Simulation summary

## cubic SrTiO₃:W (Pm-3m) with W_Ti on 3.7% of Ti sites, 6.2×10²⁰ cm⁻³, periodic array of neutral dopants, at the undoped r2SCAN lattice, site symmetry m-3m
r2SCAN meta-GGA results
remark: not checked against measurements; the moment in the relaxation may come from a coarse k-mesh
magnetic moment per dopant: 0.29 μB

## an O vacancy with added F near the interface of amorphous HfO2 on amorphous SiO2, 0.8 Å into the amorphous SiO2 from interface 1
HISS results
remark: one site in one model; a nearby site is lower; a lower state of another sort isn't counted; not checked against measurements
binding energy (positive if bound) relative to a free F atom (Fermi level at the VBM of amorphous HfO2): 3.39 eV

## N-doped Pca2₁ HfO₂ with N substituting on 3.12% of the anion sublattice and compensating O vacancies on 1.56% of O sites, (001) film at 0% biaxial strain, Hf32O61N2 cell, lowest unconstrained path found for polarization reversal in 32 formula units
r2SCAN meta-GGA results
remark: not checked against measurements; the path passes a structure below both polar states
switching barrier: 42.9 meV per formula unit

## α-Al₂O₃, gallium-on-aluminum substitution adjacent to a copper interstitial defect (Ga(Al)–Cuᵢ), charge state +2, total spin 1/2, approximate point group C1
DD-PBE0 on HSE06 geometries results
net spin on all the Al atoms: -0.01 electrons
net spin on all the Cu atoms: 0.74 electrons
net spin on all the Ga atoms: 0.00 electrons
net spin on all the O atoms: 0.26 electrons

## ferroelectric orthorhombic HfO₂, scandium-on-hafnium substitution adjacent to a hydrogen interstitial defect (Sc(Hf)–Hᵢ), charge-state-specific ground-state geometry
DD-r2SCAN results
remark: not checked against measurements
relaxation volume (charge -2, Fermi level at the valence band top): 4.7 Å³
relaxation volume (charge -2, Fermi level at the conduction band bottom): 1.1 Å³
slope of the formation energy with tensile biaxial strain in the (001) plane (charge -2, Fermi level at the valence band top): -31 meV/%
slope of the formation energy with tensile strain under uniaxial stress along [100] (charge -2, Fermi level at the valence band top): 54 meV/%

## wet-etch step in which aqueous HF₂⁻ breaks the W-O bond of the WO₃ cluster model WO₂(OH)-OWO₂OH, 1 extra explicit water, etchant concentration 1 mol dm⁻³, route on which the metal binds the new group first
PBE0-D3(BJ)/SMD//B3LYP-D4 results
remark: this method missed its lab check; the vibrations don't confirm a saddle; includes the metal's uptake of water; the metal may hold too few waters; with so few waters the separated reactants lie too high, so the etchant seems too reactive; forms with a further bridge, which can be much lower, were left out
Gibbs energy of the first transition state relative to the separated reactants (W-F forms and H transfer, 25 °C): -5.2 kJ/mol

## bare Ti(0001) surface, ordered monolayer of the carboxylic acid C11H5F17O2 (R-COOH → RCOO* + ½ H2, R = 1H,1H,2H,2H-perfluorodecyl), grafting density 3.37 molecules/nm², 1 per simulation cell
rev-vdW-DF2 results
remark: not checked against measurements; r2SCAN+rVV10's magnetism here may be an artefact
work function of the uncoated surface: 4.59 eV

## Si(OEt)4 adsorbed on hydroxylated bixbyite In2O3(111), with 3.4 bridging OH per nm², coverage 0.56 × 10¹⁴ cm⁻², molecular state
RPBE-D3//r2SCAN+rVV10 results
remark: not checked against measurements
adsorption energy (negative if bound): -1.06 eV

## Zn at the Σ9 (114)[1-10] symmetric tilt grain boundary in fcc Ir, solute in place of Ir, solute density per area 0.8 nm⁻²
r2SCAN meta-GGA results
remark: a lower structure may exist
shortest Zn-Ir distance: 2.55 Å
Bader charge of the Zn solute: 0.64 e
expansion normal to the boundary, relative to the clean one: -0.01 Å

## CuAl₂ (space group I4/mcm), free-standing (100) nanofilm (thickness 0.8 nm), 8-layer slab, Al-terminated on both sides, outermost Al–Al interlayer spacing 1.09 Å before relaxation, ordered N adlayer on the top surface at 3.5 atoms/nm²
PBEsol on rescaled r2SCAN geometries results
remark: partly reconstructed from the ideal cut
density of states at the Fermi level (per atom of the conductor): 0.386 states/(eV atom)

## zinc-blende GaAs (space group F-43m), Be on Ga's site next to O on As's site, charge -1, spin 1/2, about Cs symmetry, nucleus: As with 4 Ga at 2.46 Å, 6.21 Å from the atom with the most spin, mean of 2 alike
DD-PBE0 on HSE06 geometries results
remark: this charge is never the stable one
net spin on the atom (in its Voronoi cell): 0.017 electrons

## an O vacancy with added H near the interface of amorphous Al2O3 on amorphous SiO2, 1.7 Å into the amorphous SiO2 from interface 1
r2SCAN meta-GGA results
remark: one site in one model; not checked against measurements
binding energy (positive if bound) relative to a free H atom (charge +1 before and after): 4.18 eV
binding energy (positive if bound) relative to a free H atom (charge 0 before and after): 0.74 eV
binding energy (positive if bound) relative to a free H atom (Fermi level at mid-gap of amorphous Al2O3): 3.49 eV
binding energy (positive if bound) relative to a free H atom (Fermi level at the CBM of amorphous Al2O3): 2.04 eV

## wet-etch step in which aqueous HF₂⁻ breaks the Sn-O bond of the SnO cluster model Sn(OH)-OSnOH, 3 additional explicit H₂O, etchant at 1 mol L⁻¹, path starting with binding of the new group at the metal center
PBE0-D3(BJ)/SMD//B3LYP-D4 results
remark: this method missed its lab check; includes the metal's uptake of water; the metal may hold too few waters; forms with a further bridge, which can be much lower, were left out
Gibbs energy of the reactant complex relative to the separated reactants (25 °C): -65.4 kJ/mol
Gibbs energy of the first transition state relative to the separated reactants (Sn-F forms and H transfer, 25 °C): -57.1 kJ/mol
Gibbs energy of the first intermediate relative to the separated reactants (with the bond whole and a new group other than water on the metal, 25 °C): -87.3 kJ/mol
Gibbs energy of the second transition state relative to the separated reactants (Sn-F forms and Sn-O breaks, 25 °C): -68.0 kJ/mol
Gibbs energy of the second intermediate relative to the separated reactants (with the bond whole and a new group other than water on the metal, 25 °C): -100.5 kJ/mol
Gibbs energy of the product complex relative to the separated reactants (25 °C): -87.1 kJ/mol

## rutile GeO₂, arsenic-on-germanium substitution adjacent to an oxygen-site vacancy (As(Ge)–V(O)), charge 0, spin 1/2, about Cs symmetry, nucleus: As with 5 O at 1.90 to 2.00 Å, part of the defect, 2.79 Å from the atom with the most spin
HSE06 hybrid DFT results
remark: this charge is never the stable one
quadrupole coupling eQVzz/h of ⁷⁵As: -113 MHz
field-gradient asymmetry η: 0.38
net spin on the atom (in its Voronoi cell): 0.079 electrons
net s spin on the atom (in its PAW sphere): 0.089 electrons
net p spin on the atom (in its PAW sphere): -0.009 electrons

## amorphous In-Ga-Zn oxide (In:Ga:Zn = 3:2:1), O atom (bonded to 2 In and 2 Ga; 3.49 Å from the defect) at an O vacancy with one H 2.0 Å away (charge -1; as H on metal; the missing O was bonded to 3 In and 1 Ga; the metals nearest to the vacant site are Ga at 1.8 Å, In at 1.8 Å, In at 2.2 Å, In at 2.4 Å and Ga at 3.8 Å)
r2SCAN meta-GGA results
remark: such values missed their lab check; a learned potential made the glass; it may ionize in a larger cell; metals trap two of the electrons, and in HSE06 such forms are almost never as stable as charge +1
quadrupole coupling C_Q of ¹⁷O: 3.27 MHz
field-gradient asymmetry η: 0.78

## Si(111):H with a single H on every topmost Si atom, S atom (in SH; bonded to H, and to Si of the surface) of reacted atomic S (turned into SH (with H from the slab, on Si)), adsorption density 0.87 nm⁻²
PBEsol ΔSCF on r2SCAN+rVV10 geometries results
remark: its lab check passed, but had no case like this; other products may be lower
core-level S 2p3/2 binding energy (from the vacuum level of the adsorbate-free surface, calibrated to one measured line): 167.22 eV

## Ta (space group Im-3m), free-standing (111) nanofilm (thickness 2.96 nm), 31 atomic layers thick, [10-1] transport direction, T = 300 K
PBEsol on rescaled r2SCAN geometries results
remark: not checked against measurements; functionals differ widely on its moments
ballistic conductance per width: 29.9 G₀/nm
ballistic conductance per cross-sectional area: 0.789 ×10¹⁵ S/m²
ratio to the bulk's ballistic conductance per area: 0.440
ratio to the bulk's conductivity (at the same constant relaxation time): 0.216

## Ge-I, substitutional gallium dopant adjacent to a substitutional sulfur dopant (Ga(Ge)–S(Ge)), at the measured lattice, charge 0, spin 1/2, about C3v symmetry, nucleus: Ge with 4 Ge at 2.45 Å, 6.11 Å from the atom with the most spin, mean of 6 alike
r2SCAN on HSE06 geometries results
remark: the cell is far too small for this state; sensitive to the k-mesh; the isotropic part lacks core polarization
isotropic ⁷³Ge hyperfine coupling a: -17.9 MHz
axial ⁷³Ge hyperfine coupling b (A∥ = a + 2b): -0.46 MHz

## one Zn atom on free-standing monolayer 1H-MoTe2 with O in place of one Te of the upper face
HSE06+rVV10 on r2SCAN+rVV10 geometries results
remark: the same calculation in r2SCAN+rVV10 missed its lab check
binding energy (at its deepest site, against the free atom, positive if bound): 0.58 eV
energy relative to the free atom (at the transition state for passing through): 1.55 eV
energy relative to an adatom on the pristine sheet (at its deepest site): -0.33 eV
energy relative to an adatom on the pristine sheet (at the transition state for passing through): 1.80 eV

## InGaZnO4 (R3m) with B on 25% of the Zn sites (3.1×10²¹ cm⁻³), crystal with Ga and Zn in separate layers, periodic array of neutral dopants, at the undoped r2SCAN lattice, site symmetry m, no spin-orbit coupling
LAK on r2SCAN geometries results
remark: not checked against measurements; the host is distorted throughout the cell; another form is close in energy, and other methods may prefer it
dopant scattering potential for electrons (rms matrix element times cell volume, between states 1.12 Å⁻¹ apart and 2.69 eV from the band edge): 55 eV Å³

## non-crystalline In–Ga–Zn oxide with [In]:[Ga]:[Zn] = 1:3:2, O atom (bonded to 2 Ga and 1 Zn at 1.84 to 1.94 Å), quenched, defect-free, sample ID 8
r2SCAN meta-GGA results
remark: such values missed their lab check; a learned potential made the glass
quadrupole coupling C_Q of ¹⁷O: 5.99 MHz
field-gradient asymmetry η: 0.40

## hydroxylated w-ZnO(0001) with a bridging OH coverage of 5.6 nm⁻², C atom (bonded to H and 2 C, and to Zn of the surface) of intact adsorbed acetylacetone (enol), adsorption density 0.92 nm⁻²
PBEsol ΔSCF on r2SCAN+rVV10 geometries results
remark: the slab has an unscreened polarization field; the slab's own field lowers the top's lines by roughly 0.2 eV against the substrate's; at best metastable, as a reacted form is lower; a bond of the surface opens
core-level C 1s binding energy (from the vacuum level of the adsorbate-free surface, calibrated to one measured line): 287.40 eV

## HfO₂/SiO₂/Si(001), Si atom (bonded to 1 F at 1.60 Å, 1 O at 1.62 Å and 2 Si at 2.33 to 2.34 Å; bonded to the added F; 0.5 Å into the Si from the Si/SiO2 interface at the channel's lower face) at a Si dangling bond (backed by two Si and one O) with added F (charge 0; 0.1 Å into the amorphous SiO2 from the Si/SiO2 interface at the channel's lower face) in a stack
r2SCAN ΔSCF on HSE06 geometries results
remark: atoms' shifts narrowly missed their lab check; one small model of the interface; the frozen core made Si's shifts 12% too large in test molecules
core-level Si 2p binding-energy shift (relative to the same atom without the defect): 0.84 eV

## reaction Ni(EtCp)2* + H* → Ni(EtCp)* + EtCpH* on Al-terminated NiAl(100), EtCpH: 1-ethylcyclopentadiene
optB88-vdW//rev-vdW-DF2 results
remark: this method puts whole depositions too far uphill
reaction energy (each species adsorbed separately): -3.36 eV

## wurtzite AlN (space group P6₃mc), scandium-on-aluminum substitution adjacent to an yttrium-on-aluminum substitution (Sc(Al)–Y(Al)), charge -1, spin 1/2, about C1 symmetry, nucleus: Al with 4 N at 1.85 to 1.90 Å, 5.4 Å from the atom with the most spin
HSE06 hybrid DFT results
remark: rough, as it's sensitive to the k-mesh; the isotropic part lacks core polarization
principal ²⁷Al hyperfine value (smallest in size): 15.5 MHz
principal ²⁷Al hyperfine value (middle in size): 15.7 MHz
principal ²⁷Al hyperfine value (largest in size): 17.4 MHz

## ZrCl₄ adsorbate on zinc-blende ZnS(110) carrying one H₂S per outermost Zn, a third of them dissociated (SH + H), coverage 0.82 × 10¹⁴ cm⁻², molecular state
r2SCAN+rVV10 results
remark: at best metastable, as a reacted form is lower in r2SCAN+rVV10
deformation energy of the surface: 0.16 eV
deformation energy of the adsorbate: 0.39 eV
interaction energy of the deformed adsorbate and surface: -1.51 eV
nonlocal dispersion term of the adsorption energy: -0.37 eV
zero-point energy change on adsorption: 0.02 eV
highest harmonic wavenumber of the adsorbate: 395 cm-1

## amorphous gallium zinc oxide with an atomic Ga:Zn ratio of 5:1, O atom (bonded to 3 Ga; 3.90 Å from the defect) at an O vacancy (charge 0; the missing O was bonded to 3 Ga; nearest metals Ga at 1.5 Å, Ga at 1.7 Å, Ga at 2.4 Å, Ga at 3.1 Å and Ga at 3.4 Å)
r2SCAN meta-GGA results
remark: not checked against measurements; a learned potential made the glass; with the core hole its sign may differ
initial-state O 1s binding-energy shift (relative to its element's mean in the defect-free film): 0.45 eV
initial-state O 1s binding-energy shift (relative to the same atom without the defect): 0.09 eV

## interstitial C at the Σ3 (112)[1-10] symmetric tilt grain boundary in fluorite CoSi2, one solute atom per 1.04 nm²
r2SCAN meta-GGA results
remark: not checked against measurements; it's nearly two separate defects in one place
segregation energy from its most stable form, which pushes one Co off its site into an interstice, in bulk CoSi2 (negative if bound) (most stable site): -0.71 eV

## non-crystalline In–Ga–Zn oxide with [In]:[Ga]:[Zn] = 1:4:1, O atom (of a hydroxyl; neighbours Ga at 2.03 Å (which has 5 O), In at 2.22 Å (6 O), In at 2.23 Å (5 O); H at 0.963 Å; 0.96 Å from the defect) at interstitial H (charge +1; as a hydroxyl; nearest metals Zn at 2.4 Å, Ga at 2.5 Å, Ga at 2.5 Å, In at 2.7 Å and In at 2.8 Å)
LAK with a full core hole on r2SCAN geometries results
remark: such values missed their lab check; a learned potential made the glass
shift of the onset of the O K-edge absorption (relative to the same atom without the defect): 2.52 eV
shift of the centroid of the O K-edge absorption (relative to the same atom without the defect): 1.05 eV

## HfO₂:Ti (Pca2₁, Ti on 6.25% of cation sites), film orientation (111), -2% biaxial strain, single quasi-random Hf₃₀Ti₂O₆₄ supercell, lowest unconstrained path located for switching 32 formula units
HSE06 on r2SCAN+rVV10 geometries results
calculated band gap (at the transition state): 4.78 eV

## orthorhombic Hf₀.₅Zr₀.₅O₂(100)/amorphous SiO₂ stack, Hf atom (bonded to 6 O at 1.95 to 2.32 Å; 2.7 Å from the defect's centre; 1.3 Å into the orthorhombic Hf0.5Zr0.5O2 from the interface) at an O vacancy (charge +2; 3.0 Å into the orthorhombic Hf0.5Zr0.5O2 from the interface) in a stack
HSE06 hybrid DFT results
remark: one small model of the interface; the alloy is an ordered stand-in
intrinsic-atomic-orbital (IAO) charge of Hf (ground state): 1.55 e

## OH-terminated m-ZrO₂(001) (7.5 bridging OH nm⁻²), Al atom (in CH3AlCl; bonded to C and Cl, and to 3 O of the surface) of the adsorbed product of the step O-H* + AlMe2Cl → O-AlMeCl* + CH4, adsorption density 0.93 nm⁻²
HSE06 ΔSCF on r2SCAN+rVV10 geometries results
remark: not checked against measurements; the product may have lower forms
core-level Al 2p3/2 binding-energy shift (relative to Al bonded to 2 C and Cl in gaseous AlMe2Cl): -2.00 eV